DFT results

With GGA-PBE, we obtain for the (001) surface of SrZrO3 in Pnma (11.5 Å film) an electron affinity of 1.7 eV.
With GGA-PBEsol, we obtain for the (001) surface of cotunnite-type strontium hydride in Pnma, No. 62 (thickness t = 18.0 Å) an ionization potential of 4.2 eV.
Calculations on the (001) surface of rock-salt ZrN in Fm-3m (6.8 Å film) with GGA-PBEsol yield a work function of 2.4 eV. Experimentally, ZrN (Fm-3m) has a work function of 3.9 eV.
With GGA-PBE, we obtain for ZrMoTi6S16 in Immm a density of states within about 0.4 eV of the Fermi level of 0.354 states/eV per atom and an energy of mixing from ZrTi3S8 and MoTi3S8 in the Cmmm structure of 4.594 meV/atom.